Computed values

Task: estimate the r²SCAN+D3(BJ) result for In$_{6}$SSe$_{3}$Te$_{2}$ in P3m1.
Answer: computed width of the largest electronic gap close to E$_{F}$ 0.626 eV and computed E$_{gap}$ (HOMO-LUMO) 0.626 eV

Q: What does r²SCAN give for the (100) surface of BaAu2ZnIn in I-4m2 (6.7 Å film)?
A: The γ$_{surf}$ is 0.72 J m⁻².

Q: What does HSE give for a neutral vacant sulfur site (site 5 of 7) in Mo$_{3}$S$_{7}$TeTi in P3m1 (36-atom cell)?
A: The N(E) within ~0.4 eV of E$_{F}$ is 0.190 states/eV per atom, the electron spin polarization in an energy window around E$_{F}$ is 30.46 %, the total magnetic moment per cell is 1.875 Bohr magnetons and the highest spin moment of any atom is 0.525 Bohr magnetons.

Task: estimate the MS1 result for a nanosheet of BrHHfS in R3m (2 layers) (remark: doubtful: the result may have an error that comes from the set-up or the analysis).
Answer: electron band mass 2.51 m_e

Task: estimate the r²SCAN result for a neutral Zn-on-Au antisite (4-fold site) in Ba2Au3Zn4Sn in C222 (30-atom cell).
Answer: average outward movement of the atoms coordinating the defect site -0.059 Å and displacement d$_{max}$ of the most displaced host atom 0.181 Å

Task: estimate the HSE result for a bromine-on-selenium substitution in NiSe$_{4}$Y$_{5}$ in I4/m (1 in 12).
Answer: N(E) within ~0.4 eV of E$_{F}$ 0.422 states/eV per atom

Q: What does PET-OMat-S (machine-learned potential) give for NiSi$_{2}$Y$_{2}$ in C2/m?
A: The formation energy is -0.84 eV/atom.

Task: estimate the r²SCAN result for Sb substituting for Te in Sc2Se2Te in Immm (1 in 9).
Answer: substitution energy 1.78 eV

Q: What does HSE give for In$_{2}$La$_{3}$Zn(11$\bar{2}$0) surface in P$\bar{3}$m1 (8.1 Å film)?
A: The E$_{vac}$ − E$_{F}$ is 3.36 eV.

Task: estimate the r²SCAN+D3(BJ)-ATM result for Cd$_{2}$Hg$_{3}$S$_{3}$Se$_{2}$(010) surface in Imm2 (4.2 Å film).
Answer: γ$_{surf}$ 0.32 J m⁻²

Task: estimate the mTASK result for a neutral molybdenum-on-cobalt antisite defect in Co$_{3}$MoRh$_{3}$Ta in P$\bar{6}$m2 (24-atom cell) (remark: doubtful).
Answer: N(E) within ~0.4 eV of E$_{F}$ 0.698 states/eV per atom, electron spin polarization in an energy window around E$_{F}$ -35.78 %, total magnetic moment per cell 10.94 Bohr magnetons and highest spin moment of any atom 1.812 Bohr magnetons

Task: estimate the r²SCAN result for a neutral Te vacancy (next to 3 Cd and 3 Pb) in Pb2CdTe3 in P-3m1 (24-atom cell) (remark: doubtful: the cell may not be fully relaxed).
Answer: computed E$_{gap}$ (HOMO-LUMO) 0.000 eV